First-principles data

| Formula | Space group | System | Theory | Remark | Result | lab value |
|---|---|---|---|---|---|---|
| Mg2AuIn | Cmmm, orthorhombic | - | HSE06 | doubtful: it includes the strain energy of another functional's geometry | energy of formation -0.30 eV/atom | - |
| ScAl3N4 | Pm, monoclinic | under biaxial strain of +2% in the (100) plane | DD-RSH-CAM | - | theoretical smallest direct gap 5.060 eV | - |
| Li2Mg2InGaO6 | C2, monoclinic | - | rev-vdW-DF2 | doubtful: it includes the strain energy of another functional's geometry | energy of formation -2.31 eV/atom | - |
| AgAlP2Se5S | P1 | - | SevenNet-0+D3(BJ) (machine-learned potential) | - | shear modulus (Hill average) 9.66 GPa; Young's modulus (Hill average) 25.66 GPa; Poisson's ratio (Hill average) 0.328 | - |
| GaAl2N3 | P3m1, trigonal | (0001) biaxial strain, ε_∥ = +2%, ε_⊥ = 0 | PET-OMat-S (machine-learned potential) | - | energy relative to the unstrained cell 12.49 meV/atom; mean in-plane stress, positive in tension 8.700 GPa | - |
| V5Mo | P-3m1, trigonal | under biaxial strain of +2.4% in the (0001) plane | PET-OMAD-S (machine-learned potential) | without LO-TO splitting | top optical phonon 290 cm-1 | - |
| Na2LiNbS4 | P-42m, tetragonal | - | PBEsol | without LO-TO splitting | top optical phonon 467 cm-1 | - |
| PtAl4 | R-3m, rhombohedral | same cell size and shape as NiAl4 | HISS | - | density of states within about 0.2 eV of the Fermi level 0.254 states/eV per atom | - |
| titanium orthosilicate (TiSiO4) | Cmmm, orthorhombic | - | DD-RSH-CAM | - | theoretical smallest direct gap 3.695 eV | - |
| Ta6AgAu3 | Amm2, orthorhombic | - | r2SCAN+SOC | - | density of states within about 0.2 eV of the Fermi level 0.578 states/eV per atom | - |
| Ti3SiN2 | P6_3/mmc, hexagonal | - | PET-MAD-S 1.6 (machine-learned potential) | - | bulk modulus 192 GPa | - |
| α-bismuth ferrite | - | under biaxial strain of +2% in the (10-10) plane | r2SCAN+rVV10 | - | net moment 0.00 μB/atom | BiFeO3 (perovskite): saturation moment per atom = 0.01 μB (in a saturating field, 5 K, weak ferromagnetism of canted antiferromagnet, epitaxial film, SQUID magnetometry) |